LDA gives a (110) film of BSb (about 8 Å thick) an electron affinity χ of 4.73 eV.

vdW-DF gives the (110) surface of Sn7S2Se5 (space group C2/m) (8.1 Å thick) an electron affinity χ of 3.90 eV.

HSE06@PBE predicts that the (010) surface of ordered Sn0.5Si0.5O2 (space group Cmmm) (13.0 Å thick) has a theoretical direct gap Eg,dir of 3.166 eV.

GGA-PBEsol gives the (10-10) surface of vanadium aluminum carbide MAX phase (space group P63/mmc) (12.5 Å thick) a mean distance to the closest neighbouring atom of 2.155 Å, a distance between the top and bottom atomic planes of the slab of 11.50 Å and a smallest interatomic separation of 1.935 Å.

LDA predicts that the (110) surface of Co2GaAl (space group P4/mmm) (6.1 Å film) has a vacuum work function of 5.04 eV.

GGA-PBE gives InSbSeTe2 (space group Pm) an average distance from In to its 6 nearest neighbors of 2.964 Å.

PET-OMat-S (machine-learned potential) predicts that a neutral Ga interstitial in InGaNAs (space group P3m1) (36-atom cell, from the pure elements) has a formation enthalpy of 2.04 eV.

GGA-PBEsol predicts that Mg16ScAl12 (space group I-43m) has a formation enthalpy of -0.06 eV/atom.